Q: What does DFT (PBEsol) give for a neutral Si vacancy (site 6 of 8) in GeSi8C3 (space group P3m1) (36-atom cell)?
A: The maximum change in position of a host atom is 0.411 Å.

Task: estimate the DFT (PBE) result for neutral H in an interstitial position (H_i) in orthorhombic Si2CN4 (space group Aea2, No. 41) (28-atom host supercell).
Answer: maximum change in position of a host atom 0.263 Å

Task: estimate the DFT (PBE) result for a neutral B interstitial in LiPt6Pd (space group P4/mmm) (32-atom cell).
Answer: maximum change in position of a host atom 0.135 Å

Q: What does DFT (PBEsol) give for a neutral O vacancy (site 2 of 6) in HfZr3O8 (space group Pmm2) (24-atom cell)?
A: The maximum change in position of a host atom is 0.095 Å.

Task: estimate the DFT (PBEsol) result for a neutral O vacancy defect (Vac_O) in cristobalite-type boron arsenate (30-atom host supercell).
Answer: maximum change in position of a host atom 0.431 Å

Task: estimate the DFT (PBEsol) result for a neutral Co vacancy defect (Vac_Co) in cubic intermetallic TaMoCo4 (space group F-43m, No. 216) (24-atom host supercell) (remark: doubtful).
Answer: maximum change in position of a host atom 0.100 Å

Q: What does DFT (PBEsol) give for a neutral H interstitial in NbO2 (space group I41/a) (24-atom cell)?
A: The maximum change in position of a host atom is 0.360 Å.

Q: What does DFT (PBEsol) give for neutral O in an interstitial position (O_i) in trigonal Sn2SiGe3 (space group P3m1, No. 156) (24-atom host supercell)?
A: The maximum change in position of a host atom is 0.535 Å.

Q: What does DFT-LDA give for a neutral O interstitial in K2TaNbO6 (space group P4/mmm) (30-atom cell)?
A: The maximum change in position of a host atom is 0.313 Å.

Q: What does r2SCAN+D3(BJ) give for neutral F in an interstitial position (F_i) in SiS2-type beryllium dibromide (30-atom host supercell)?
A: The maximum change in position of a host atom is 0.954 Å.

Q: What does DFT (PBE) give for neutral H in an interstitial position (H_i) in hexagonal intermetallic SrCaCu10 (space group P6/mmm, No. 191) (36-atom host supercell)?
A: The maximum change in position of a host atom is 0.065 Å.

Task: estimate the r2SCAN meta-GGA result for neutral B in an interstitial position (B_i) in FeB-type hafnium monosilicide (32-atom host supercell).
Answer: maximum change in position of a host atom 0.276 Å

Task: estimate the DFT (PBEsol) result for neutral Cu in an interstitial position (Cu_i) in rhombohedral Zr3Si3N8 (space group R3, No. 146) (28-atom host supercell).
Answer: maximum change in position of a host atom 0.278 Å

Q: What does DFT (PBE) give for a neutral In vacancy defect (Vac_In) (site 1 of 3) in rhombohedral indium aluminum nitride In3AlN4 (space group R3m, No. 160) (32-atom host supercell)?
A: The maximum change in position of a host atom is 0.287 Å.

Task: estimate the DFT (PBEsol) result for neutral C in an interstitial position (C_i) in hexagonal close-packed osmium (36-atom host supercell).
Answer: maximum change in position of a host atom 0.108 Å

Q: What does DFT (PBEsol) give for neutral Cu in an interstitial position (Cu_i) in grattarolaite (Fe3PO7) (33-atom host supercell) (remark: not the ground state)?
A: The maximum change in position of a host atom is 0.236 Å.